Task: estimate the HSE result for Li₅SiN₃ (C222₁).
Answer: calculated smallest valence-to-conduction band separation at the same k-point 4.74 eV